Computed values

## Pd4Be7Si (P-3m1), spin-orbit: if heavy
r2SCAN results
ωln: 17.9 meV
London magnetic penetration depth of the defect-free crystal (r2SCAN plus any SOC correction): 53 nm
coherence length ξ of the defect-free superconductor from r2SCAN, with any correction for spin-orbit interaction: 472 nm
r2SCAN Fermi-surface spread of the superconducting gap Δk, including any spin-orbit correction: 59 %
electron–phonon coupling constant times mean square phonon energy (r2SCAN, including any spin–orbit correction): 619 meV²

## ScBe2B (Cmcm), spin-orbit: if heavy
r2SCAN results
ωln: 41.5 meV
London magnetic penetration depth of the defect-free crystal (r2SCAN plus any SOC correction): 41 nm
coherence length ξ of the defect-free superconductor from r2SCAN, with any correction for spin-orbit interaction: 313 nm
r2SCAN Fermi-surface spread of the superconducting gap Δk, including any spin-orbit correction: 91 %
electron–phonon coupling constant times mean square phonon energy (r2SCAN, including any spin–orbit correction): 1163 meV²